Computed values

As on Ca's site in CaF2 (Fm-3m) was studied in HSE06 (remark: this charge state isn't settled), where its nearest-neighbour As–Ca distance, charge state -4 equals 2.72 Å, its arsenic displacement from the lattice site in the -4 charge state equals 1.28 Å, its nearest-neighbour As–Ca distance, charge state -5 equals 2.89 Å and its arsenic displacement from the lattice site in the -5 charge state equals 1.17 Å.